reaction Al(N(CH3)2)(EtCp)* → Al(N(CH3)2)* + (EtCp)* on Al-terminated NiAl(100) by rev-vdW-DF2 (remark: this method puts whole depositions too far uphill; an adsorbate's ring lies on the surface, and has nearly left its metal) => reaction energy for separately adsorbed reactants and products -0.49 eV
the reaction Si3H8* + I* → SiH3SiH2SiH2* + HI* on Si-terminated TaSi2(10-12) precovered with 6.5 I per nm², 1.53 nm² cell by rev-vdW-DF2 (remark: not checked against measurements; the surface itself rearranges; an adsorbed state may be short-lived; it may split as it lands; the search may have missed a lower arrangement of the layer) => reaction energy for separately adsorbed reactants and products 0.88 eV
GeS2 with an amorphous structure, reaction S-S + HBr → S-Br + H-S of one molecule with one S-S bond, on average for 3 bonds taken as representative by r2SCAN+rVV10 (remark: this method missed its lab check on reaction energies; a learned potential made the glass; many such bonds gave no path) => energy of the product minus that of the free molecule plus the empty glass 0.37 eV
loss of one H atom from adsorbed HCHO to the Rh(111) surface, leaving HCO* and H*, at a PF3 precoverage of 3.0 per nm², periodic surface cell of 1.01 square nanometres by RPBE//rev-vdW-DF2 (remark: not checked against measurements) => reaction energy for separately adsorbed reactants and products -0.44 eV
cyclo[CH(SiH2)CHCHCHCH]* → Cp(ads) + SiH2* on the Si/Ti-terminated (0001) surface of Ti5Si3 by optB88-vdW//rev-vdW-DF2 (remark: not checked against measurements; the program warned about an electronic state) => reaction energy for separately adsorbed reactants and products -0.94 eV
fluorine-doped silicate glass (SiOF) with 7 at% F (Si36F8O68 supercell), reaction Si-O + H2S → Si-SH + H-O of one molecule with one Si-O bond, representative scissile bond of 1.62 Å, attacked Si center 4-fold coordinated by O, departing O 2-fold by Si with a bond angle of 142° by r2SCAN on r2SCAN+rVV10 geometries (remark: the same calculation in r2SCAN+rVV10 missed its lab check on reaction energies; the glass is a bond-switching model) => energy of the product minus that of the free molecule plus the empty glass 1.72 eV
the reaction HfCp2(NH)Cl2* → Hf(HCl)Cp2NCl* on Hf/N-terminated HfN(100) by RPBE//rev-vdW-DF2 (remark: this method puts whole depositions too far uphill) => reaction energy for separately adsorbed reactants and products 2.13 eV
α-cristobalite SiO2(101) with 4.9 single silanols per nm², reaction O-AlMe(OH)* + H2O → O-Al(OH)2* + CH4 (co-reactant's ligand exchange; following O-H* + AlMe3 → O-AlMe2* + CH4 and then O-AlMe2* + H2O → O-AlMe(OH)* + CH4; the grafted Al is bonded to one O and one OH of the surface), 1.63 nm² cell by rev-vdW-DF2//r2SCAN+rVV10 (remark: not checked against measurements) => E(separated products) − E(separated reactants) -1.28 eV, E(separated products) − E(separated reactants) at the best site found -1.40 eV, reaction energy from isolated reactants to adsorbed products (before desorption) -1.42 eV, energy required to desorb the gaseous product 0.15 eV
amorphous organosilicate dielectric (SiCOH) containing one -CH3 group per silicon atom (simulated as Si22C22O33H66), reaction Si-CH3 + H2S → Si-SH + CH4 of one molecule with one Si-CH3 bond, at one typical 1.84 Å bond, attacked Si bonded to O at 1.63, 1.63, 1.63 Å and C at 1.84 Å, leaving C bonded to 3 H and 1 Si at 111°, 111° and 111° to the bond by PBE0-D3(BJ) on r2SCAN+rVV10 geometries (remark: the same calculation in r2SCAN+rVV10 missed its lab check on reaction energies; the glass is a bond-switching model) => net reaction energy (zero at infinitely separated molecule and glass, byproduct evolved as free gas, exothermic negative) -0.68 eV
a-Si3N4 with 4.3 NH2/nm² and 4.3 NH/nm², etch step (*N)2(*NH)SiF + HCl(g) → (*N)(*NH)SiClF + *NH (HCl breaking the Si-N back bond (to *N)), Si site, starting coordination 1 F (1.61 Å) + 3 N (1.70, 1.78, 1.82 Å), rupture of the 1.78 Å bond, lateral cell area 1.16 nm² by RPBE//r2SCAN+rVV10 (remark: not checked against measurements; one patch of a glass that a learned potential made; one site of one small amorphous model; the surface is metastable, as it has a lower form) => energy of reaction from isolated reactants to product at the most favorable site sampled -0.97 eV
reaction AlH(MeCp)* → AlH* + (MeCp)* on Al-terminated D023-ZrAl3(110) by RPBE//rev-vdW-DF2 (remark: this method puts whole depositions too far uphill) => reaction energy for separately adsorbed reactants and products 0.16 eV
the reaction SiH3Cl* → SiH2Cl* + H* on Ni/Si-terminated NiSi(111) precovered with 1.9 (Cp) per nm², 1.54 nm² cell by rev-vdW-DF2 (remark: not checked against measurements; an adsorbed state may be short-lived) => reaction energy for separately adsorbed reactants and products -1.15 eV
surface reaction CH3N(CH3)CH2CHN(CH3)CH3_ads → CH3N(CH3)CH2CH_ads + N(CH3)2_ads at the Co/Si-terminated (110) surface of CoSi2 by rev-vdW-DF2 (remark: not checked against measurements) => reaction energy for separately adsorbed reactants and products -0.88 eV
a-Ta2O5 with 4.7 OH/nm², reaction O-H* + O-TaCl4* → (O)2TaCl3* + HCl (later ligand exchange; following O-H* + TaCl5 → O-TaCl4* + HCl; the grafted Ta is bonded to one O of the surface; one surface proton has also moved), 1.27 nm² simulation cell by HSE06-D3(BJ)//r2SCAN+rVV10 (remark: not checked against measurements; may be largely strain; one patch of a glass that a learned potential made) => reaction energy with products at infinite separation 0.55 eV, ΔE_rxn (adsorbed products, before desorption) 0.64 eV
adsorbate-free monoclinic ZrO2(-111), reaction WF5* → WF4* + F* (further dissociation; following WF6 → WF5* + F*; the grafted W is bonded to two O of the surface), 1.33 nm² simulation cell by HSE06-D3(BJ)//r2SCAN+rVV10 (remark: not checked against measurements) => net energy change on reaction, ΔE -0.12 eV, energy of reaction to the product, lowest-energy site found -0.79 eV
Al(C2H5)Cl* dissociating to Al(C2H5)* + Cl* on Al/Cu-terminated η2-CuAl(001) (b < c < a) by r2SCAN+rVV10//rev-vdW-DF2 (remark: this method puts whole depositions too far uphill) => reaction energy for separately adsorbed reactants and products 0.24 eV
hydroxyl-terminated β-Ga2O3(010), 5.8 terminal OH and 5.8 bridging OH per nm², reaction O-In(NMe2)2* + H2O → O-In(NMe2)(OH)* + HNMe2 (co-reactant's ligand exchange; following O-H* + In(NMe2)3 → O-In(NMe2)2* + HNMe2; the grafted In is bonded to one O and two OH of the surface), 1.37 nm² simulation cell by ωB97M-V//r2SCAN+rVV10 (remark: not checked against measurements; other bonds change too) => energy of reaction between isolated reactants and isolated products 0.06 eV, ΔE_des of the gaseous product 1.23 eV
amorphous CaMgSi2O6, reaction Ca-O + HF → Ca-F + H-O of one molecule with one Ca-O bond, at one 2.43 Å bond picked as typical, with the attacked Ca bonded to 7 O, and the leaving O to 1 Si and 3 Ca at angles of 105°, 110° and 117° to the bond by r2SCAN on r2SCAN+rVV10 geometries (remark: the same calculation in r2SCAN+rVV10 missed its lab check on reaction energies; a learned potential made the glass; other bonds change too; the search is unsure in glasses with a metal) => energy of the product minus that of the free molecule plus the empty glass -0.07 eV
the reaction HI* → H* + I* on Ru(0001) precovered with 1.9 (EtCp) per nm², 1.59 nm² cell by optB88-vdW//rev-vdW-DF2 (remark: not checked against measurements) => reaction energy for separately adsorbed reactants and products -2.31 eV
reaction MoH2Cp2* → MoH2(cyclo[CCHCHCHCH])(Cp)* + H* on Mo/Si-terminated tetragonal MoSi2(110) by RPBE//rev-vdW-DF2 (remark: this method puts whole depositions too far uphill; an adsorbate's ring lies on the surface, and has nearly left its metal) => reaction energy for separately adsorbed reactants and products -0.66 eV
elementary step CH3CH2OH* → CH3CHOH* + H* on Cl-covered Ir(111) with 7.8 preadsorbed Cl atoms per nm², periodic surface cell of 1.03 square nanometres by RPBE//rev-vdW-DF2 (remark: not checked against measurements; the layer rearranges into a higher form than its reference, and a lower one may exist; the search may have missed a lower arrangement of the layer) => reaction energy for separately adsorbed reactants and products 1.25 eV
the reaction C2H2* → CHC* + H* on Al-terminated Ni2Al3(10-11) by rev-vdW-DF2 (remark: not checked against measurements) => reaction energy for separately adsorbed reactants and products 0.66 eV
the reaction SiH(CH3)3* → Si(CH3)3* + H* on Ni(111) by RPBE//rev-vdW-DF2 (remark: not checked against measurements) => reaction energy for separately adsorbed reactants and products -0.55 eV
the reaction WOCl4* → WOCl3* + Cl* on Si-terminated tetragonal WSi2(112) precovered with 14.5 Si per nm², 1.24 nm² cell by optB88-vdW//rev-vdW-DF2 (remark: this method puts whole depositions too far uphill; the surface itself rearranges; the layer rearranges into a lower form than its reference; the search may have missed a lower arrangement of the layer) => reaction energy for separately adsorbed reactants and products -1.35 eV